Calculated properties

We ran HSE06 on SrGeO$_3$ (P$\bar{1}$, #2) and found that its formation energy from the elements is -2.38 eV/atom.
We ran r2SCAN on a (1 0 0)-oriented surface of Bi$_2$NiO$_6$ (P4$_2$/mnm, #136) and found that its workfunction is 6.75 eV.
When monoclinic CrBr$_3$ is calculated with r2SCAN+rVV10, the formation energy from the elements is -1.08 eV/atom. When CrBr3 (R-3) is measured, the formation enthalpy is -433 kJ/mol (298 K).
We ran r2SCAN+rVV10 on Ba$_4$HfTi$_3$O$_{12}$ (I4mm, #107) and found that its magnetic moment is 0.00 Bohr magnetons per atom.